Within constrained RPA (on PBEsol's bands without spin), CuSe2O5 (copper diselenite) (space group C2/c, No. 15) is found to have a ratio of the cost of moving an electron between two ions to its orbitals' spread by hopping of 2.91, a ratio U/W of the frontier d bands by constrained RPA of 3.35 and a repulsion U in the frontier d bands by constrained RPA of 2.9 eV.
Within constrained RPA (on r2SCAN's bands without spin), MgV2O5 (space group Cmcm, No. 63) is found to have a ratio of the cost of moving an electron between two ions to its orbitals' spread by hopping of 3.58, a ratio U/W of the frontier d bands by constrained RPA of 3.30 and a repulsion U in the frontier d bands by constrained RPA of 3.5 eV.